{"compound": "ordered Ba₀.₅Sr₀.₅HfPt₂Bi₂", "space_group": "R3m", "method": "PET-MAD-S 1.6 (machine-learned potential)", "remark": "doubtful: the cell and its end members may not have kept one structure", "excess enthalpy over a mechanical mixture of R3m SrHfPt₂Bi₂ and R3m BaHfPt₂Bi₂ [meV per atom]": 0.113}